Simulation summary

Ba3CeMnS6 [#167] by HSE06 → calculated direct gap E_g^dir 1.11 eV